Computed values

* PtCd (space group P4/mmm, tetragonal), (100)-oriented single crystal, current in the (100) plane at 90° to [010], completely diffuse boundary scattering at the surfaces: r2SCAN + a Boltzmann size-effect model (remark: not checked against measurements; its bulk resistivity comes from a calculation that missed its lab check) ρ_film (5 nm, 295 K) 12.5 μΩ-cm, ρ_film (10 nm, 295 K) 7.84 μΩ-cm, ρ_film (20 nm, 295 K) 5.28 μΩ-cm
* H2O2 adsorbed on H-terminated Si(100)-(2×1) with one H per dimer atom, coverage 0.85 per nm², reacted: split into O (on Si) and OH2 (unbound), 1 O-O and 1 O-H bonds opened and 1 O-H bond formed: ωB97M-V//r2SCAN+rVV10 (remark: not checked against measurements; other products may be lower) reaction energy for chemisorption from the gas, with reaction at the surface (negative = exothermic) -5.50 eV
* layer of atomic oxygen adsorbed on the β-Mo2N(001) face terminated by both molybdenum and nitrogen, supercell area of 1.08 nm²: rev-vdW-DF2 (remark: the surface itself rearranges) φ (coverage 13.0 nm⁻²) 6.35 eV, average net Bader charge on each adsorbate at 13.0 nm^-2 -0.88 e
* pair of neutral He and Hg atoms in vacuum, most stable electronic state found, E = 0 for the dissociated atoms: scalar-relativistic ωB97M-V (remark: not checked against measurements) pair potential V(r) at r = 2.4 Å 0.272 eV, pair potential V(r) at r = 2.6 Å 0.142 eV, pair potential V(r) at r = 2.8 Å 0.071 eV, pair potential V(r) at r = 3 Å 0.034 eV
* Pt5AgSi (space group P4/mmm, tetragonal), (100) single crystal, transport along [010], fully diffuse surface scattering (p = 0): r2SCAN + a Boltzmann size-effect model (remark: not checked against measurements; its bulk resistivity comes from a calculation that missed its lab check) ρ_film (5 nm, 295 K) 23.2 μΩ-cm, ρ_film (10 nm, 295 K) 18.3 μΩ-cm, ρ_film (20 nm, 295 K) 15.4 μΩ-cm
* gaseous SeCl(NMe2), name: chloro(dimethylamido)selenium: binary-encounter-Bethe (BEB) theory on Hartree-Fock orbitals with an ωB97M-V threshold (remark: not checked against measurements) maximum total electron ionization cross section σ_max 14.5 Å², electron energy at the ionization cross section maximum 71 eV
* Hf0.5Zr0.5O2:La (Pca2₁, 6.25% cation-site substitution, 1.56% of O sites vacant for charge balance), (111) thin film, in-plane biaxial strain -1%, one Hf15Zr15La2O63 quasirandom supercell, homogeneous ferroelectric switching along the polar/spacer layer-exchange path: LDA (remark: not checked against measurements) ferroelectric switching barrier 46.2 meV per formula unit, energy of the polarization-reversed state with respect to the starting state, for a fixed dopant arrangement 31.5 meV per formula unit, spontaneous polarisation along c, taken as half the switched charge 50.8 μC/cm2
* isolated slab with 8 metal-atom layers built from bulk ferroelectric Pca21 HfO2 in the (011) orientation, polarization along c, chlorine substituted for oxygen 2:1 on both surfaces, 1 O replaced per surface per 37 Å² cell: PBEsol on r2SCAN+rVV10 geometries (remark: not checked against measurements; it may have no barrier to the lower form; only metastable) vacuum level difference between the polar faces (positive minus negative) -1.24 eV
* amorphous In-Ga-Zn-O (In:Ga:Zn = 2:1:3), O atom (bonded to 1 In, 1 Ga and 2 Zn at 1.88 to 2.17 Å), sample 2, generated by quenching, no defect introduced: r2SCAN with semicore states (remark: such values missed their lab check; a learned potential made the glass) C_Q(¹⁷O) -4.12 MHz
* HfZrO4 (space group Pc), C on O's site next to interstitial H, an ordered alloy, in its lowest form at each charge: r²SCAN (remark: its two charges lie on unlike sites or axes; not checked against measurements) ε(-3/-1) − E_v 4.00 eV, pressure coefficient of ε(-1/-3) − E_V 14 meV/GPa, pressure coefficient of the energy separation from the (-1/-3) level up to the CBM -1 meV/GPa
* wurtzite Al0.75Sc0.25N alloyed with Zn and Si at 8.33% and 8.33% of the cation sites, respectively, zero stress, one Al28Sc12Si4Zn4N48 special quasirandom structure (SQS): r2SCAN+rVV10 open-circuit LA velocity along c, v_L^D 9.05 km s⁻¹
* gas-phase reaction Sc(Me-amd)3 → Sc(CH3NC(CH2)NCH3)(Me-amd) + HMe-amd, HMe-amd: N,N'-dimethylacetamidine, Me-amd: N,N'-dimethylacetamidinate: optB88-vdW//PBE0-D3(BJ) (remark: the same calculation in ωB97M-V missed its lab check on main-group barriers; the saddle lies below the separated products) transition-state enthalpy relative to reactants at 298 K, one step 148.8 kJ/mol
* diffusion of the Si vacancy along the coincidence interface of tetragonal WSi2(110) with Ta-terminated WC-type TaN(0001), near-coincidence 4:9 cell, rotated through 0.2°, TaN layer under 3.1% and 2.3% in-plane strain: RPBE (remark: the same calculation in r2SCAN missed its lab check; an idealized interface) migration barrier along [-111] 0.92 eV, migration energy barrier for the in-plane direction perpendicular to [-111] 1.18 eV, lowest-direction migration energy relative to bulk 0.30 eV, migration barrier in the easiest direction minus the bulk's, plus the segregation energy -0.87 eV
* bare W(110), ordered monolayer of the phosphonic acid C11H25O4P (R-PO(OH)2 → RPO3H* + ½ H2, R = 11-hydroxyundecyl), 4.72 molecules per nm², 1 per cell: rev-vdW-DF2 (remark: this kind of calculation missed its lab check; such tilts were far too large) chain tilt with respect to the substrate normal 33 deg
* an isolated pair of neutral Ar and Cu atoms, lowest electronic state found, head-on collision, by centre-of-mass energy: scalar-relativistic ωB97M-V (remark: not checked against measurements) r_min(E = 1000 eV) 0.501 Å, r_min(E = 3000 eV) 0.3332 Å
* clean CoSi2(111) surface with Si–Co–Si trilayer termination, surface Co atom (bonded to H and 7 Si; 0.6 Å below the adsorbate-free surface's top heavy atom) beside reacted HBr (split into Br (on Co and Si) and H (on Co)), θ = 0.91 nm⁻²: r2SCAN ΔSCF on r2SCAN+rVV10 geometries (remark: its lab check passed, but had no case like this; other products may be lower) Co 2p3/2 CLS relative to the substrate component 0.00 eV, initial-state term of ΔE_B(Co 2p3/2) relative to the substrate line 0.09 eV, ΔBE_final(Co 2p3/2) vs. substrate peak -0.09 eV
* ferroelectric LiNbO3 (space group R3c, rhombohedral), Ru_Li center: DD-RSH-CAM (remark: less sure for a partly filled d or f shell) ε(+3/+4) − E_v 2.61 eV, E_c − ε(+3/+4) 3.68 eV, ε(+2/+3) − E_v 3.25 eV, E_c − ε(+2/+3) 3.05 eV, ε(+1/+2) − E_v 3.85 eV, E_c − ε(+1/+2) 2.45 eV
* gas-phase ion-pair formation e⁻ + IrCp(thf) → Ir(thf)⁺ (rearranged) + Cp⁻ + e⁻, thf: tetrahydrofuran: ωB97M-V//ωB97X-D3(BJ) (remark: not checked against measurements; a ground state's spin is unsure) thermodynamic threshold energy at 0 K 7.08 eV
* substitutional S on the Si sublattice at the (211) twin boundary in C11b MoSi2, areal solute density 1/0.85 nm⁻²: r²SCAN (remark: not checked against measurements) E_seg,min (from a substitutional site in bulk MoSi2, negative if bound) -1.20 eV
* the gas-phase dissociative ionization e⁻ + CoH(CO)2 → CoH(CO) + CO⁺ + 2 e⁻: r2SCAN-D4//ωB97X-D3(BJ) (remark: not checked against measurements) thermodynamic threshold energy at 0 K 15.11 eV
* pristine NiSi(010) in the Pnma setting with b as the smallest lattice parameter, surface Si atom (bonded to 4 Ni and Si, and to Si of the adsorbate; 0.1 Å above the adsorbate-free surface's top heavy atom) beside reacted SiMe2Cl2 (split into C2H6ClSi (on Ni and Si) and Cl (on Si)), θ = 0.89 nm⁻²: RPBE ΔSCF on r2SCAN+rVV10 geometries (remark: its lab check passed, but had no case like this; the thin slab distorts; the surface is metastable, as it has a lower form; other products may be lower) E_B(Si 2p3/2) (E_F = 0, calibrated to one experimental line) 99.21 eV, Si 2p3/2 CLS relative to the substrate component -0.47 eV
* gaseous SiMe2I2⁻, doublet, anion of: diiododimethylsilane: ωB97X-D3(BJ) Hirshfeld atomic charge of Si 0.13 e, sum of Hirshfeld atomic charges within each CH3 ligand -0.18 e, net charge on each I atom from Hirshfeld population analysis -0.39 e, net Hirshfeld spin population at the Si site 0.50, Hirshfeld spin density on each methyl ligand 0.05, Hirshfeld spin population on each I atom 0.20
* rutile SnO2, (V_O + Al_Sn) complex, q = +1: r²SCAN average Bader charge of 4 O atoms 2.1 Å from the defect center -1.38 e, Bader effective charge of an individual O atom at a distance of 3.0 Å from the defect center -1.41 e, q_Bader(Sn) at 3.2 Å from the defect centre (mean of 2 atoms, lower-valued of 2 distinct sets there) 2.48 e, mean net Bader charge of 2 tin atoms located 3.2 Å from the center of the defect (algebraically higher of 2 site types there) 2.55 e, Bader effective charge of an individual O atom at a distance of 3.4 Å from the defect center -1.26 e, average Bader charge of 2 O atoms 3.5 Å from the defect center -1.27 e
* the gas-phase dissociative ionization e⁻ + Ti(NMe2)(OH)3 → Ti(OH)3 + NMe2⁺ + 2 e⁻: ωB97M-V//ωB97X-D3(BJ) (remark: not checked against measurements; a ground state's spin is unsure; the ion is taken intact, though it has a lower isomer) thermodynamic threshold energy at 0 K 11.67 eV
* gaseous SnMe3(tBu), name: (tert-butyl)trimethyltin: binary-encounter-Bethe (BEB) theory on Hartree-Fock orbitals with an ωB97M-V threshold (remark: not checked against measurements) total electron impact ionisation cross-section at 10 eV 0.314 Å², total electron impact ionisation cross-section at 12 eV 1.10 Å², total electron impact ionisation cross-section at 15 eV 2.96 Å², total electron impact ionisation cross-section at 20 eV 8.49 Å², total electron impact ionisation cross-section at 30 eV 16.3 Å², total electron impact ionisation cross-section at 50 eV 22.5 Å²
* yttrium-doped tetragonal ZrO2 (space group P42/nmc) with Y on 6.25% of its cation sites and compensating vacancies on 1.56% of its O sites, epitaxial constraint: polar phase (001), biaxial strain -2%, orientation of lowest energy for this phase, 1 SQS, Zr30Y2O63: r2SCAN+rVV10 (remark: this method missed its lab check) mean static relative permittivity at constant strain 34.5, ε_⊥ at constant strain (4-fold axis in-plane) 43.3, lowest principal low-frequency permittivity at constant strain, electronic plus ionic 20.8, intermediate principal static κ at fixed strain 38.4, highest principal component of the static clamped-strain permittivity 44.2
* Si(OSiH3)3-CH3 + H2O2 reaction in water (Si–C bond oxidation, low-k OSG cluster model), 1 M etchant, +3 explicit H2O, multi-step oxidation: LC-ωPBE-D3(BJ)/SMD//B3LYP-D4 (remark: this method missed its lab check; the change with temperature is unreliable) decadic logarithm of the Eyring–Polanyi rate per bond in s⁻¹ at 80 °C with etchant at 1 mol dm⁻³ -19.0
* low-density amorphous structure of InGaZnO4 at 4.75 grams per cubic centimetre, Zn atom (bonded to 4 O; 3.40 Å from the defect) at interstitial H (charge +1; as a hydroxyl; nearest metals Ga at 2.4 Å, In at 2.6 Å, Zn at 2.8 Å, Ga at 3.2 Å and Zn at 3.3 Å): HSE06 on r2SCAN geometries (remark: such values missed their lab check; a learned potential made the glass) C_Q(⁶⁷Zn) 14.0 MHz
* aqueous-phase ligand substitution [Sn(H2O)5]²⁺ + CH2N5⁻ → [Sn(CH3N5)(OH)(H2O)2]⁺ + 2 H2O, ligand, in any protonation state: 5-aminotetrazolate: LC-ωPBE-D3(BJ)/SMD//B3LYP-D4 with no outer waters (remark: the same calculation in ωB97M-V/SMD missed its lab check; the method's mean absolute error on like measurements is 8.8 log units) log stability constant (log₁₀ K) at 25 °C 14.1
* clean anatase TiO2(101) surface, etch step ClF3(g) → ClF2 (on 1 O) + F (on 1 Ti) (ClF3 breaking its Cl-F bond), cell area 1.16 nm²: r2SCAN+rVV10 (remark: charges from the smooth valence density) total Bader charge Q of the gas-derived atoms in the adsorbed-product structure -0.25 e
* the gas-phase dissociative electron attachment e⁻ + GeMe(vinyl) → GeMe + C2H3⁻: r2SCAN-D4//ωB97X-D3(BJ) (remark: not checked against measurements) thermodynamic threshold energy at 0 K 2.53 eV
* adsorbate-free β-Si3N4(0001), surface Si atom (bonded to 3 N, and to N of the adsorbate; 0.3 Å below the adsorbate-free surface's top heavy atom) beside intact adsorbed NH3, θ = 0.67 nm⁻²: r2SCAN+rVV10 (remark: the surface is metastable, as it has a lower form) minimum bond distance r_min(Si–N) 1.62 Å, largest bond length d(Si–N) 1.80 Å, Si–N bond length to the adsorbate 1.84 Å